## ordered ZnS0.5Se0.5 (space group Cm), (100) plane strained biaxially by -1%
DFT (r2SCAN) results
calculated energy band gap: 2.27 eV

## BaCaCr2O6 (space group P4/mmm), (001) plane strained biaxially by -2%
DFT-PBEsol results
remark: not the ground state
out-of-plane strain ε_⊥ for the (001) orientation: 2.670 %